Calculated properties

Within DFT-HSE06, In2Ba (Imma) ((001) biaxial strain, ε = -0.75%) is found to have a DOS near E_F (about ±0.2 eV) of 0.158 states/eV per atom, a strain energy per atom of 0.727 meV atom⁻¹ and a mean in-plane stress σ_∥ (positive = tensile) of -0.501 GPa.
NaLaOTe (P4/nmm) was studied in r2SCAN+D3(BJ)-ATM, where its ΔE_f equals -2.42 eV/atom.
Within N12, AgCuGeS2Te (Cm) is found to have a V/N of 22.5 A^3/atom.
Within DFT-HSE06, Au8SF6 (R-3) is found to have a theoretical VBM–CBM gap of 1.23 eV.